DFT results

crystal	symmetry	system	functional	remark	result
CsAg3Se2	C2/m	(100) surface, 22.8 Å film	DFT-HSE06	-	CBM depth below vacuum 3.35 eV
Ge2STe	R3m	(11-20) facet, 4.0 Å film	DFT-PBEsol	-	mean nearest-neighbour distance 2.519 angstrom; slab thickness between the outermost nuclei 2.237 angstrom; shortest interatomic distance 2.431 angstrom
Ir3Cu2	R-3m	-	HSE12s	-	mean density of states in a window of roughly ±0.2 eV centred on EF 0.672 states/eV per atom
lautite (CuAsS)	Pnma	-	vdW-DF-cx	-	mean density of states in a window of roughly ±0.4 eV centred on EF 0.086 states/eV per atom
GeSb2Te4 (GST-124)	R3m	substitutional Rh on the Ge site, 1 in 7	r2SCAN+rVV10	-	unit-cell parameter a 4.197 angstrom; unit-cell parameter c 42.61 angstrom; average nearest-neighbor distance at the 3-coordinate dopant site 2.709 angstrom; ΔV/V (per-atom volumes) -1.992 %
BaVO3Cl	Pnma	substitutional F on the O site (2-fold site), 1 in 24	DFT-r2SCAN	-	energy of substitution -0.61 eV
LaOH	R-3m	N substituting for O, 1 in 8	DFT-HSE06	-	theoretical largest eigenvalue gap in the neighborhood of the Fermi level 2.109 eV; theoretical occupied-unoccupied gap 1.493 eV; total spin moment per cell 1 Bohr magnetons; largest local spin magnetic moment μ_spin 0.746 Bohr magnetons
InGa4As2Sb3	I-4m2	substitutional Te on the Sb site (next to 4 Ga), 1 in 15	DFT-PBEsol	-	theoretical occupied-unoccupied gap 0.000 eV
Zr7In	Fm-3m	neutral native Zr interstitial, 32-atom cell, In-rich	OFR2	doubtful: it includes the strain energy of another functional's geometry	energy of formation 2.87 eV
Ba2PbNb2O8	R-3m	-	DFT-HSE06	-	mass density 5.930 g/cm3; mean nearest-neighbour distance 1.999 angstrom; unit-cell parameter a 6.081 angstrom; unit-cell parameter c 20.87 angstrom; average bond length from Ba to its 4 closest atoms 2.655 angstrom; average bond length from Pb to its 4 closest atoms 2.692 angstrom
Cd4HgS5	Imm2	(010) facet, 10.3 Å film	MS2	-	CBM depth below vacuum 4.49 eV
CsVI3	P63/mmc	(10-10) facet, 6.9 Å film	mBEEF	not the ground state; doubtful: it includes the strain energy of another functional's geometry	surface formation energy 0.09 J/m2
Ga4NP3	Cm	Si substituting for P (site 6 of 6), 1 in 12	DFT-HSE06	-	theoretical largest eigenvalue gap in the neighborhood of the Fermi level 0.481 eV; theoretical occupied-unoccupied gap 0.000 eV
Zr3TiCo2Ni2Ge4	Pm	-	PET-OMat-S (machine-learned potential)	-	arithmetic mean of the Voigt and Reuss shear moduli 75.36 GPa; Young's modulus (Voigt–Reuss–Hill average) 193.8 GPa; highest zone-center phonon frequency of the computed cell 287.3 cm⁻¹; ΔH_mix relative to Zr2CoNiGe2 (Pmc21) and Ti2CoNiGe2 (Pmc21) 6.006 meV/atom; ν (Hill average) 0.285; longitudinal sound speed in the polycrystalline material 5.720 km s⁻¹
Mg2Rh2Si	P4/mbm	(100) surface, 6.1 Å film	DFT-PBEsol	-	surface formation energy 1.98 J/m2
Sn3SeTe2	P-3m1	(11-20) facet, 4.4 Å film	WC	doubtful: it includes the strain energy of another functional's geometry	surface formation energy 0.32 J/m2